4H-SiC, Si-site Co (Co(Si)), 4H, hex. Si site, net charge +1, 1E+20 defects/cc, excl. free-carrier scattering, orientation avg.; PBEsol (partly with r2SCAN force constants) + T-matrix and Boltzmann transport (remark: the same calculation in r2SCAN missed its lab check on dopants that give free carriers; the defect's scattering is probably a little low; from a small supercell, whose images affect the defect strongly); lattice thermal conductivity at 200 K 395 W/(m K); lattice thermal conductivity at 400 K 158 W/(m K); lattice thermal conductivity at 600 K 104 W/(m K)
α-Al2O3 (R-3c), Fe on Al's site, charge +2, 3 unpaired electrons, no free-carrier scattering, 1e20 defects/cm³, averaged over directions; r2SCAN + T-matrix and Boltzmann transport (remark: this method missed its lab check on dopants that give free carriers; the defect's scattering is probably a little low; leaves out scattering by the defect's spin or reorientation); lattice thermal conductivity at 200 K 59.5 W/(m K); lattice thermal conductivity at 400 K 24.1 W/(m K); lattice thermal conductivity at 600 K 15.9 W/(m K)
wurtzite BeO (P63mc), Be-site Zn (Zn(Be)), isotropic average, with 1e20 neutral defects per cm³; PBEsol (partly with r2SCAN force constants) + T-matrix and Boltzmann transport (remark: the same calculation in r2SCAN missed its lab check); lattice thermal conductivity at 200 K 233 W/(m K); lattice thermal conductivity at 400 K 145 W/(m K); lattice thermal conductivity at 600 K 102 W/(m K)
AlSb, Sb-site H (H(Sb)), q = -2, H relaxed off-site to a vacancy–interstitial-like geometry, no electron–phonon scattering, defect density 1e20 cm⁻³; HSE06 (partly with r2SCAN force constants) + T-matrix and Boltzmann transport (remark: the same calculation in r2SCAN missed its lab check on dopants that give free carriers; the defect's scattering is probably a little low; from a small supercell, whose images affect the defect strongly; rough, as an atom is too loosely held to be harmonic); lattice thermal conductivity at 200 K 8.73 W/(m K); lattice thermal conductivity at 400 K 6.95 W/(m K); lattice thermal conductivity at 600 K 5.83 W/(m K)
AlN, interstitial Ni atom (Ni(i)), defect conc. 1E20/cm3, q = +2, 2 unpaired e⁻, directional avg., excl. free-carrier scattering; PBEsol (partly with r2SCAN force constants) + T-matrix and Boltzmann transport (remark: the same calculation in r2SCAN missed its lab check on dopants that give free carriers; the defect's scattering is probably a little low; leaves out scattering by the defect's spin or reorientation); lattice thermal conductivity at 200 K 200 W/(m K); lattice thermal conductivity at 400 K 108 W/(m K); lattice thermal conductivity at 600 K 77.0 W/(m K)
Ge, substitutional Br atom (Br(Ge)), charge state +1, free-carrier scattering neglected, defect concentration 1 × 10²⁰ cm⁻³; r2SCAN + T-matrix and Boltzmann transport (remark: this method missed its lab check on dopants that give free carriers; rough, as its electronic state depends on the k-points; rough, as an atom is too loosely held to be harmonic); lattice thermal conductivity at 200 K 37.3 W/(m K); lattice thermal conductivity at 400 K 22.8 W/(m K); lattice thermal conductivity at 600 K 16.7 W/(m K)
monoclinic Ga2O3, Ga-site Cr (Cr(Ga)), octahedral Ga site, neutral charge state, 3 unpaired electrons, defect concentration 1 × 10²⁰ cm⁻³, directionally averaged; r2SCAN + T-matrix and Boltzmann transport (remark: this method missed its lab check; leaves out scattering by the defect's spin or reorientation); lattice thermal conductivity at 200 K 30.6 W/(m K); lattice thermal conductivity at 400 K 13.1 W/(m K); lattice thermal conductivity at 600 K 8.48 W/(m K)
zinc-blende Ge0.5Si0.5, Si-site Mn (Mn(Si)), ordered structure, neutral charge state, 3 unpaired electrons, defect concentration 1×10²⁰ cm⁻³; r2SCAN + T-matrix and Boltzmann transport (remark: this method missed its lab check; leaves out scattering by the defect's spin or reorientation; rough, as its electronic state depends on the k-points; the real, disordered material conducts heat much less well; sensitive to a small gap between the defect's levels); lattice thermal conductivity at 200 K 37.3 W/(m K); lattice thermal conductivity at 400 K 24.4 W/(m K); lattice thermal conductivity at 600 K 19.3 W/(m K)
c-BN, interstitial Ni atom (Ni(i)), defect density 1e20 cm-3, +2 charge state, 2 unpaired spins, electron-phonon scattering not included; r2SCAN + T-matrix and Boltzmann transport (remark: this method missed its lab check on dopants that give free carriers; the defect's scattering is probably a little low; leaves out scattering by the defect's spin or reorientation; rough, as a distortion around the defect is nearly unstable); lattice thermal conductivity at 200 K 368 W/(m K); lattice thermal conductivity at 400 K 218 W/(m K); lattice thermal conductivity at 600 K 195 W/(m K)
InP, In-site Li (Li(In)), charge state -2, free-carrier scattering neglected, defect concentration 1 × 10²⁰ cm⁻³; r2SCAN + T-matrix and Boltzmann transport (remark: this method missed its lab check on dopants that give free carriers; the defect's scattering is probably a little low; the change in the bonds probably reaches beyond the atoms calculated); lattice thermal conductivity at 200 K 31.1 W/(m K); lattice thermal conductivity at 400 K 18.5 W/(m K); lattice thermal conductivity at 600 K 13.2 W/(m K)
diamond cubic Si (Fd-3m), interstitial Cu, charge +1, no free-carrier scattering, 1e20 defects/cm³; PBEsol (partly with r2SCAN force constants) + T-matrix and Boltzmann transport (remark: the same calculation in r2SCAN missed its lab check on dopants that give free carriers); lattice thermal conductivity at 200 K 94.3 W/(m K); lattice thermal conductivity at 400 K 51.6 W/(m K); lattice thermal conductivity at 600 K 36.0 W/(m K)
GaInZnO4 (R3m), Ga-site B (B(Ga)), chemically ordered cell, 1E20 defects/cc, each of charge +2, B relaxes away from the substitutional site, carrier scattering of phonons omitted, direction-averaged; HSE06 (partly with r2SCAN force constants) + T-matrix and Boltzmann transport (remark: the same calculation in r2SCAN missed its lab check on dopants that give free carriers; the defect's scattering is probably a little low; the real, disordered material conducts heat much less well); lattice thermal conductivity at 200 K 23.6 W/(m K); lattice thermal conductivity at 400 K 12.4 W/(m K); lattice thermal conductivity at 600 K 8.59 W/(m K)